First-principles data

formula, symmetry, case, method, result
KRuBi2O6, R3, -3.6% biaxial strain in the (0001) plane, GAM, calculated bandgap 0.00 eV
In6Al2O, Fm-3m, -, r2SCAN, E_form -0.03 eV atom⁻¹
SrMg2Au2In2, "R-3m, no. 166", -, PET-MAD-S 1.6 (machine-learned potential), E_form -0.50 eV atom⁻¹
CGa4Cl6O, R3m, at 1 GPa, PET-OMAD-S+D3(BJ) (machine-learned potential), mean atomic volume 22.7 Å³ per atom
Pd6Te, "R-3m, no. 166", -, r2SCAN, E_form -0.14 eV atom⁻¹
TiNb5Co4Ni2, "Imm2, no. 44", -, PET-OMat-S (machine-learned potential), mean atomic volume 14.2 Å³ per atom
Mg6Ir2Ag, P-3m1, -, PBEsol, softest optical mode frequency at q = 0 (negative if unstable) 54.31 cm-1
CoNiAgCu, "Pmm2, no. 25", -, PBEsol, softest optical mode frequency at q = 0 (negative if unstable) 99.45 cm-1